Compound  Case  Method  Remark  Areal density of O(film)–Al(electrode) contacts [per nm²]  Shortest contact distance between film O and electrode Al atoms [angstrom]  Average O(film)–Al(electrode) bond length [angstrom]  Areal density of O(film)–Ru(electrode) contacts [per nm²]  Shortest contact distance between film O and electrode Ru atoms [angstrom]  Average O(film)–Ru(electrode) bond length [angstrom]
shorted Hf$_{0.5}$Zr$_{0.5}$O$_{2}$ FeCAP (Pca21 phase, (001) orientation) with RuAl(110) on both sides  8 cation planes thick, ordered alloy, CsCl-type RuAl strained to fit the film, abrupt single-domain model, polarization counted from cubic fluorite, with 1 O added for each outermost cation at its top interface, polarized away from the top interface, at the interface that the polarization points toward  r2SCAN+rVV10  not checked against measurements; an electrode reconstructed; the film reconstructed here  5.0  1.82  1.92  6.3  2.17  2.29